crystal  method  remark  valence offset (film less substrate) [eV]  conduction offset (film less substrate) [eV]
cubic AlP(110)/tetragonal ZnGeP2(110) stack, fit 4  r2SCAN+rVV10 with HSE06 band edges  this method missed its lab check  -0.67  -0.27
cubic ZrO2(110)/tetragonal InGaP2(100) [zincblende (110)] stack  r2SCAN+rVV10 with HSE06 band edges  -  -2.76  0.46
P-31m CaSb2O6(10-12) on P21 HfZrO4(001) [ferroelectric hafnia (100)]  r2SCAN+rVV10 with HSE06 band edges  -  0.18  -0.74
hexagonal Na3Sb(10-11)/palmierite-type Ba3P2O8(01-15) stack  r2SCAN+rVV10 with HSE06 band edges  -  3.81  -2.36